First-principles data

Compound	Symmetry	Case	Method	Ionization energy [eV]
Bi2Se2S	R-3m	(0001) surface	r2SCAN meta-GGA	6.0
KLi2P	Pmmn	(001) surface	r2SCAN meta-GGA	1.9
Mg2V2O7	C2/m	(110) surface	r2SCAN meta-GGA	7.8
PbMo2O11Se2 (100) surface	P-1, No. 2	-	r²SCAN+rVV10	7.4
thorium germanate (ThGeO4)	P21/c, No. 14	(110) face	r2SCAN meta-GGA	7.2
scandium hafnium oxide Sc4Hf3O12	P-1, No. 2	(111) face	r2SCAN meta-GGA	6.8
triclinic strontium pyrovanadate (010) surface	-	-	r2SCAN meta-GGA	7.4
InAl4N5	I-4	(120) surface	r2SCAN meta-GGA	5.6
ZnMoTeO6	P21212	(001) surface	r²SCAN+D4	8.1
Cu2SrGeS4 (001) surface	I-42m, No. 121	-	r²SCAN+rVV10	5.3
GaFeSiO5 (010) surface	Pnma, No. 62	-	r2SCAN meta-GGA	7.7
indium aluminum phosphide InAlP2	Pna21, No. 33	(120) face	r2SCAN meta-GGA	5.7